Simulation summary

r²SCAN-L run on zinc blende aluminum phosphide in F-43m finished: formation enthalpy = -0.74 eV atom⁻¹; vs experiment: formation enthalpy = -164.4 kJ/mol, or -0.8519 eV/atom (cubic, 298 K)